formula  space group  case  method  remark  magnetic moment [μB per atom]
Sr2NiTaO6  Fm-3m  spins ferromagnetic  DFT (r2SCAN)  -  0.1
orthorhombic Co6Li2CdSi3  Cmmm  in the Co6Zn2CdSi3 lattice  DFT (r2SCAN)  -  0.2
tetragonal KLaRu2O6  P4/mmm  -  DFT-PBEsol  -  0.1
tetragonal MnCu2Ga  P4/mmm  -  DFT (r2SCAN)  not the ground state  0.9